Calculated properties

Compound; Symmetry; Case; Theory; Remark; Result; expt.
GeFe2O4; Fd-3m; no spin; DFT (r2SCAN); doubtful: the average over energy may be far from the value at the Fermi level itself, and can even change the other way; density of states within about 0.4 eV of the Fermi level 0.520 states/eV per atom; -
Hf2VRh; P4/mmm; P4/mmm order with 33% unlike pairs; DFT (PBEsol); -; computed band gap 0.0 eV; -
Al3As2Sb; I-4m2; -; SevenNet-l3i5 (machine-learned potential); -; volume 26 Å³/atom; -
HfZr2SiO8; C2/m; -; AM05; -; computed smallest direct gap 2.562 eV; -
Sc3BN4; Cmc21; -; DFT (PBE); -; "density 3.613 g/cm³; mean distance to the nearest neighbour 1.866 Å; lattice constant a 7.006 Å; lattice constant b 11.79 Å; lattice constant c 4.489 Å; mean distance from the Sc site to its 4 nearest neighbours 2.159 Å"; -
potassium tantalum oxide; Pm-3m; -3% biaxial strain in the (001) plane; DFT (PBEsol); -; "density 7.391 g/cm³; mean distance to the nearest neighbour 2.109 Å; shortest distance from K to its first shell of neighbours 2.733 Å; longest distance from K to its first shell of neighbours 2.792 Å; strain normal to the (001) plane 1.114 %"; unstrained KTaO3 (cubic, Pm-3m): density 7.015 g/cm³ (single crystal)
TaAgCo2; P4/mmm; -; DFT (PBEsol); doubtful; density of states within about 0.2 eV of the Fermi level 0.153 states/eV per atom; -
Ti2CS2; I4/mmm; -0.5% biaxial strain in the (001) plane; PBE+D3(BJ); doubtful; lattice constant c 10.17 Å; -